DFT results

formula	space group	case	method	remark	result
ZrRuRhGa	F$\bar{4}$3m	strained +3.38% in shear between [110] and [001]	r2SCAN	without LO-TO splitting	highest phonon wavenumber at q = 0 (without LO–TO splitting) 223 1/cm
Cl3F	Cmc21	-	rVV10	without LO-TO splitting	highest phonon wavenumber at q = 0 (without LO–TO splitting) 498 1/cm
Sn$_3$HfO$_8$	Cmmm	-	r2SCAN	without LO-TO splitting	highest phonon wavenumber at q = 0 (without LO–TO splitting) 773 1/cm
Co$_3$Si	P6$_3$/mmc	(10$\bar{1}$0) in-plane biaxial strain of +3%	HSE06	-	frequency of the lowest Γ-point optical mode (negative values denote imaginary frequencies) -64.85 1/cm
V$_4$Ta	R$\bar{3}$m	-	PBEsol	-	ρ(300 K) 38 uOhm cm
TaMo$_2$Si$_6$	C222	-	MACE-MPA-0 (machine-learned potential)	-	Hill shear modulus 168.7 GPa; isotropic Young's modulus in the Voigt–Reuss–Hill (VRH) scheme 417.4 GPa; Hill-averaged Poisson ratio 0.237; polycrystalline longitudinal sound velocity 8.229 km/s; aggregate shear-wave velocity V$_S$ 4.830 km/s; Debye temperature from elastic constants 664.3 K
In$_2$S$_2$Se	Cc	-	HISS+SOC	-	computed band gap 2.6 eV
ErCoSi	P4/nmm	-	SevenNet-0 (machine-learned potential)	-	V/N 17 A^3/atom
ordered Ga$_{0.75}$Al$_{0.25}$P$_{0.5}$Sb$_{0.5}$	P3m1	-	SevenNet-0 (machine-learned potential)	-	formation energy per atom -0.3 eV/atom
NaSrAs	F$\bar{4}$3m	-	PET-OMAD-S (machine-learned potential)	-	formation energy per atom -0.8 eV/atom
CrP2	P-6m2	-	PBEsol	-	Hill shear modulus 80.73 GPa; isotropic Young's modulus in the Voigt–Reuss–Hill (VRH) scheme 205.1 GPa; elastic stiffness c11 189.5 GPa; elastic stiffness c12 90.31 GPa; elastic stiffness c13 99.41 GPa; elastic stiffness c33 496.0 GPa
Zr2W2C3	Imm2	-	PBEsol	-	frequency of the lowest Γ-point optical mode (negative values denote imaginary frequencies) 95.45 1/cm; EPC constant λ 0.685; electron mean free path (EMFP) at 300 K 2.897 nm
HgGa$_4$P$_4$Te	R3m	-	r2SCAN	without LO-TO splitting	highest phonon wavenumber at q = 0 (without LO–TO splitting) 370 1/cm
MnWV$_4$	I$\bar{4}$m2	-	AM05	-	total magnetic moment per atom 0.3 μB/atom
ordered Hg$_{0.5}$Mg$_{0.5}$Se	Pmc2$_1$	(001) in-plane biaxial strain of +1.2%	PBEsol	-	V/N 28 A^3/atom
LuAgSe2	P2/m	-	LDA	-	hole effective mass (harmonic mean over directions) 0.247 m_0
La$_3$ZnCdSn$_2$	Imm2	-	r2SCAN	doubtful: the cell and its end members may not have kept one structure	La$_3$Zn$_2$Sn$_2$–La$_3$Cd$_2$Sn$_2$ mixing energy (Immm endmembers as reference) 2.223 meV/atom
TaPt	Cmcm	(010) in-plane biaxial strain of +1.5%	r2SCAN+SOC	-	V/N 17 A^3/atom
Cs2MgPbTe4	I-42m	-	LDA+SOC	-	formation energy per atom -0.7 eV/atom
Mg$_2$PbZnSe$_4$	I$\bar{4}$2m	lattice parameters set to Mg$_2$HgZnSe$_4$ values	PBEsol	-	frequency of the lowest Γ-point optical mode (negative values denote imaginary frequencies) 16.57 1/cm
SrIrRhO6	P312	-	PBEsol	-	total magnetic moment per atom 0.2 μB/atom
C15 TaV$_2$	-	under uniaxial strain of -2% in the [110] direction	PET-OMat-S (machine-learned potential)	-	strain energy E$_s$ 1.988 meV/atom; uniaxial stress (tension positive) -2.165 GPa
IrB$_2$ (iridium diboride)	Pmmn	-	rMS-RPBEl	-	density of states within about 0.2 eV of the Fermi energy 0.268 states/eV per atom
K$_2$AgAuH$_6$	I4/mmm	-	r2SCAN	-	conduction-band effective mass 0.35 m_0
Rb2HCl	P4/mmm	-	PET-OMAD-S (machine-learned potential)	-	incompressibility 14 GPa
ordered Hg$_{0.25}$Zn$_{0.75}$Se$_{0.25}$S$_{0.75}$	Pmm2	-	Stillinger-Weber (force field)	-	Hill shear modulus 27.29 GPa; isotropic Young's modulus in the Voigt–Reuss–Hill (VRH) scheme 73.19 GPa; maximum phonon frequency at Γ (simulation cell) 448.5 1/cm; Hill-averaged Poisson ratio 0.341; polycrystalline longitudinal sound velocity 4.570 km/s; aggregate shear-wave velocity V$_S$ 2.245 km/s
W2Co	Cmmm	-	HSE06	-	V/N 14 A^3/atom
LiBGeO$_4$	I$\bar{4}$	-	DD-RSH-CAM	-	computed E$_g$ (direct) 9.499 eV
PdNi$_2$Al	P4/mmm	under 7.5 GPa	PBEsol	-	total magnetic moment per atom 0.2 μB/atom
AgAl3P2Te2	P-4m2	on the lattice of AgAl3As2Te2	DSH	-	computed band gap 1.7 eV
Sr2CN2F2	P-3m1	+1% uniaxial strain along [1-100]	SevenNet-l3i5 (machine-learned potential)	without LO-TO splitting	highest phonon wavenumber at q = 0 (without LO–TO splitting) 2132 1/cm
GeAlGaO$_4$	Cc	-	r2SCAN	-	mean bond length at the Ga site for 4-fold coordination 1.844 angstrom; mean bond length at the Al site for 4-fold coordination 1.764 angstrom